First-principles data

| formula | symmetry | system | experiment | theory | result |
|---|---|---|---|---|---|
| LaB7C | P-6m2 | - | - | optPBE-vdW | volume per atom 15 Å3/atom |
| ScFeCo2C | P4/mmm | Al(Co), substitution level 1/12 | - | GGA-PBEsol | length of lattice vector a 3.785 Å; unit cell dimension c 3.774 Å; avg. dopant–NN distance (2 neighbors) 2.020 Å; ΔV/V (per-atom volumes) 1.282 % |
| Ag3SbSe3 | R-3 | Bi substituting for Sb, 1 in 4 | - | HSE | calculated largest gap near E_F 1.103 eV; calculated energy gap between occupied and unoccupied states 1.103 eV |
| La5AgIn4 | P4/mmm | - | - | GGA-PBEsol | volume per atom 29 Å3/atom |
| K2TeBr4I2 | C2/m | neutral I vacancy, 36-atom cell | - | r²SCAN | largest host-atom relaxation distance 0.256 Å |
| rock-salt PbTe | Fm-3m | - | a = 6.462 Å (rocksalt, 300 K), density = 8.164 g/cm³ (rock salt) | r²SCAN | length of lattice vector a 6.536 Å; theoretical density 7.965 g/cm^3; ⟨d_NN⟩ 3.268 Å; shortest nearest-neighbor distance 3.268 Å |
| Au4Cu4Sn | I4/m | - | - | GGA-PBEsol | frequency of the lowest Γ-point optical mode (negative values denote imaginary frequencies) 35.75 cm⁻¹ |
| Nb2Ni | I4/mcm | Zr substituting for Nb, 1 in 16 | - | mBEEF | density of electronic states g(E) within roughly 0.4 eV on either side of the Fermi level 1.029 states/eV per atom |
| Sr5Au2Ga | Fmmm | Hg substituting for Ga, 1 in 4 | - | r²SCAN | density of electronic states g(E) within roughly 0.4 eV on either side of the Fermi level 0.723 states/eV per atom |
| GaAl5PAs5 | R3 | neutral V(As) (site 3 of 3), simulation box of 24 atoms | - | HSE | calculated largest gap near E_F 0.995 eV; calculated energy gap between occupied and unoccupied states 0.000 eV; total spin moment m_s of the cell 1 μB; max. atomic spin moment m_s 0.211 μB |
| (010) Cs2AgCuO4 surface | Amm2 | film thickness 13.0 Å | - | HSE | calculated E_g (direct) 2.912 eV |
| (110) ScHfRhZn surface | P4mm | film thickness 9.1 Å | - | optPBE-vdW | calculated VBM–CBM gap 0.0 eV |
| YScPt2Ag2 | Pm | - | - | LDA | density of electronic states g(E) within roughly 0.4 eV on either side of the Fermi level 0.504 states/eV per atom |
| ordered Hf0.5Zr0.5As0.5P0.5 | P-6m2 | S(P), substitution level 1/8 | - | r²SCAN | density of electronic states g(E) within roughly 0.4 eV on either side of the Fermi level 0.279 states/eV per atom |
| In2MnHf2S6 | C2/m | - | - | mBEEF | net magnetization 0.5 μB/atom |
| (11-20) radium oxide surface | P63/mmc | film thickness 3.9 Å | - | HSE | VBM depth below vacuum 2.8 eV |